formula  symmetry  theory  result  observed
Na<sub>6</sub>Mg(SO<sub>4</sub>)<sub>4</sub>  P1, no. 1  r2SCAN+rVV10  density ρ 2.75 g/cm^3; E<sub>coh</sub> 4.47 eV per atom  Na6Mg(SO4)4 (vanthoffite, P21/c): density = 2.673 g/cm³ (X-ray density)
ThMn12-type DyTiFe<sub>11</sub>  Imm2, no. 44  r2SCAN  density ρ 7.86 g/cm^3; decomposition energy ΔE<sub>d</sub> (compound minus competing phases) 24 meV per atom; total density of states (TDOS) at E<sub>F</sub> 0.61 per eV per atom  DyTiFe11 (ThMn12 type, I4/mmm): density = 7.8598 g/cm³ (theoretical density from lattice constants)